Computed values

When LiTaRuPb in F-43m, cubic is calculated with HLE17 (remark: doubtful), the orientationally averaged effective hole mass (harmonic average) is 0.753 m_0. We ran r²SCAN on Mo2VSi6 in C222, orthorhombic (on the lattice of Ti2VSi6) and found that its λ_ep is 0.228 and its electron mean free path at room temperature is 7.570 nm. We ran r²SCAN on hexagonal diamond Si in P63/mmc, hexagonal (-0.5% uniaxial strain along [0001]) and found that its average transverse strain is 0.071 %. When Hf2TiSiO8 in I-4m2, tetragonal is calculated with TASK, the calculated energy band gap is 4.7 eV. When In2Al4N3As3 in P3m1, trigonal is calculated with r²SCAN, the volume per atom is 18 Å³/atom. We ran HSE06 on VGe2 in Fddd and found that its heat of formation is -0.1 eV per atom. When AsSI in P21/m (on the lattice of AsSBr) is calculated with DD-RSH-CAM, the calculated E_g (direct) is 1.837 eV. We ran LDA on Cs2PtI2Br2 in Pmm2, orthorhombic (remark: doubtful) and found that its orientationally averaged effective hole mass (harmonic average) is 3.003 m_0.